DFT results

Ta11Nb4B20 in Immm / r²SCAN / absorption of a small sphere in water (400 to 700 nm) 15 μm²/μm³ / absorption of a small sphere in water (700 to 1350 nm) 5.1 μm²/μm³
Ga3Pt4SbSr2 in P-4m2, No. 115 / r²SCAN / electrons per atom (filled shells, Pt 5d) 9.1 / band centre from the Fermi level (filled shells, Pt 5d) -3.49 eV / electrons per atom (filled shells, Ga 4s) 1.4 / band centre from the Fermi level (filled shells, Ga 4s) -6.71 eV / electrons per atom (filled shells, Ga 4p) 2.3 / band centre from the Fermi level (filled shells, Ga 4p) -3.35 eV